First-principles data

## cubic diamond (C), Liᵢ defect, charge +1
r2SCAN meta-GGA results
d_Li–C (4 nearest C): 1.63 angstrom
radial force constant kr between Li and each of its 4 nearest C neighbours: 16.3 eV/Å²
distance from Li to each of its 5th through 10th closest C neighbors: 1.84 angstrom
Li–C stretching force constant for the 5th to 10th nearest C atoms: 6.7 eV/Å²

## 4H-SiC, Li_C defect, 4H polytype, quasi-cubic (k) C site, charge +3, Li relaxed off the site, like an interstitial beside a vacancy
DFT (PBEsol) results
remark: from a small supercell, whose images affect the defect strongly
closest Li···C contact distance among C atoms adjacent to Li or to its site before relaxation: 1.93 angstrom
k_stretch(Li–C) for the C closest to Li among those adjacent to it or to its initial site: 4.8 eV/Å²
d(Li–C) for the 2nd–3rd closest C neighboring Li or its starting site: 1.95 angstrom
spring constant for stretching between lithium and each of the 2nd through 3rd closest carbon atoms adjacent to it or to its initial position: 4.2 eV/Å²
Li–Si distance for the 2 nearest Si atoms among the neighbors of Li and of its initial site: 2.30 angstrom
Li–Si bond-stretching force constant k (2 closest Si among the neighbours of Li and of its original site): 4.7 eV/Å²